When La2NiP in Cmcm, orthorhombic is calculated with r2SCAN+rVV10 (remark: metallic, and in good metals electrons carry most of the heat), the Pugh's ratio B/G is 2.07, the longitudinal sound velocity v_L is 4.05 km/s, the shear sound velocity is 2.19 km/s, the Debye sound velocity v_D is 2.45 km/s, the Debye temperature θ_D is 246 K and the minimum lattice thermal conductivity κ_min is 0.53 W/(m K). When Ti2Fe2Rh2InGa in P-4m2 is calculated with r²SCAN (remark: metallic, and in good metals electrons carry most of the heat), the Pugh's ratio B/G is 2.46, the longitudinal sound velocity v_L is 5.35 km/s, the shear sound velocity is 2.75 km/s, the Debye sound velocity v_D is 3.08 km/s, the Debye temperature θ_D is 376 K and the minimum lattice thermal conductivity κ_min is 1.0 W/(m K).